{"formula": "monoclinic Mg4PdO6", "sg": "C2/m, monoclinic", "xc": "r²SCAN", "E_form [eV atom⁻¹]": -2.3}
{"formula": "orthorhombic LuIrGa", "sg": "Pnma, orthorhombic", "xc": "r²SCAN", "E_form [eV atom⁻¹]": -1.0}
{"formula": "12R-PbI2", "sg": "R-3m", "xc": "r2SCAN+rVV10", "E_form [eV atom⁻¹]": -0.7, "measured": "PbI2 (trigonal, P-3m1): formation enthalpy = -178 kJ/mol"}
{"formula": "tetragonal Mg2ZnCl6", "sg": "I-42d, tetragonal", "xc": "r²SCAN", "E_form [eV atom⁻¹]": -1.8}
{"formula": "monoclinic NbReO6", "sg": "P21, monoclinic", "xc": "r2SCAN+rVV10", "E_form [eV atom⁻¹]": -2.2}
{"formula": "orthorhombic TaCo2Ni", "sg": "Ama2, orthorhombic", "xc": "r²SCAN", "E_form [eV atom⁻¹]": -0.2}
{"formula": "CsPt2Zn", "sg": "P63/mmc", "xc": "GGA-PBE", "E_form [eV atom⁻¹]": -0.3}
{"formula": "orthorhombic SrLa3Ga5Si", "sg": "Amm2, orthorhombic", "xc": "r²SCAN", "E_form [eV atom⁻¹]": -0.7}
{"formula": "Pb", "sg": "Fm-3m", "xc": "GGA-PBE", "E_form [eV atom⁻¹]": 0.0}
{"formula": "alpha-molybdenum disilicide", "sg": "I4/mmm, tetragonal", "xc": "r²SCAN", "E_form [eV atom⁻¹]": -0.5, "measured": "formation enthalpy = -130 kJ/mol"}
{"formula": "LuNiGa2", "sg": "Cmcm", "xc": "r²SCAN", "E_form [eV atom⁻¹]": -0.7}
{"formula": "trigonal Fe2Al", "sg": "P-3m1, trigonal", "xc": "r²SCAN", "E_form [eV atom⁻¹]": -0.1}